DFT results

With HSE06, we obtain for Ca2Pd2Cu(100) surface (Immm) (4.2 Å film) a theoretical band-gap energy of 0.00 eV.
Calculations on a two-dimensional structure of Ge2Bi2Se5 (P-3m1) (1 layer) with GW (G0W0 from r2SCAN) yield a theoretical band-gap energy of 0.99 eV.
With rVV10, we obtain for a two-dimensional structure of Sb2SSeI2 (Pm) (3 layers) a theoretical band-gap energy of 0.83 eV.
Calculations on PbSn3Se4 (Cmmm) with LDA yield a theoretical band-gap energy of 0.00 eV.